Computed values

crystal	space group	case	functional	ΔE_f [eV/atom]
Mo2O5	C2/m	-	r2SCAN+U	-1.9
GaSn2O3(BO3)	P-1	-	r2SCAN+rVV10	-2.0
SrSiH6	C2/c	-	r2SCAN meta-GGA	-0.3
Y2Pt2Te5	R-3m	-	r2SCAN+rVV10	-1.0
Ru2Cu3	P-3m1	-	r2SCAN meta-GGA	0.1
Mn2CoNiAs2	R3m	-	r2SCAN meta-GGA	-0.3
Sr5C2Te	Imm2	-	r2SCAN meta-GGA	-0.5
YCuO3	R-3c	-	r2SCAN+U	-2.2
B2OS2	P-3m1	NSP calculation	r2SCAN+rVV10	-1.2
Zr2SiO6	P21/c	-	r2SCAN meta-GGA	-3.5
La3O5	P63/mcm	-	r2SCAN meta-GGA	-3.3
TiMn2Rh	Fm-3m	-	r2SCAN meta-GGA	-0.3
TiRuO4	P2/c	-	r2SCAN meta-GGA	-2.2
Fe3RhAl4	P4/mmm	-	r2SCAN meta-GGA	-0.4
Pa2Sn4O9	P1	-	r2SCAN meta-GGA	-2.5
Hf2ZrO6	P42/mnm	-	HSE06 hybrid DFT	-3.6